Calculations on a neutral missing Pd atom (site 4 of 5) in ZrPd14Sn in #123 (32-atom cell) with r2SCAN yield a density of electronic states g(E) within roughly 0.4 eV on either side of the Fermi level of 0.898 states/eV per atom.

Calculations on MnFe5Pd3Ni3 in #8 with vdW-DF2 yield a density of electronic states g(E) within roughly 0.4 eV on either side of the Fermi level of 0.916 states/eV per atom, a spin polarization near EF of -20.12 % and a maximum site-projected spin moment of 3.297 Bohr magnetons.

Calculations on Ni substituting for Co (next to 4 Co, 4 Cu and 4 Fe) in Fe2Co3Cu3 in P-4m2 (8.33% Ni) with PBEsol yield a density of electronic states g(E) within roughly 0.4 eV on either side of the Fermi level of 0.811 states/eV per atom, a spin polarization near EF of -56.39 %, a cell spin magnetic moment of 39.41 Bohr magnetons and a maximum site-projected spin moment of 2.649 Bohr magnetons.

With PBEsol, we obtain for Cu substituting for Cr in Cr3Si in Pm-3n (1 in 24) a density of electronic states g(E) within roughly 0.4 eV on either side of the Fermi level of 0.732 states/eV per atom.

With r²SCAN+D3(BJ), we obtain for HfTe3 in P21/m a density of electronic states g(E) within roughly 0.4 eV on either side of the Fermi level of 0.297 states/eV per atom.

With PBEsol, we obtain for ordered Hf0.5Zr0.5V2 in #216 a density of electronic states g(E) within roughly 0.4 eV on either side of the Fermi level of 1.808 states/eV per atom.

With HSE06, we obtain for C on the B site (3-fold site) in Ti3B4 in #12 (1 in 20) a density of electronic states g(E) within roughly 0.4 eV on either side of the Fermi level of 0.236 states/eV per atom.

Calculations on CrB-type YSi in #63 with PBEsol yield a density of electronic states g(E) within roughly 0.4 eV on either side of the Fermi level of 0.542 states/eV per atom.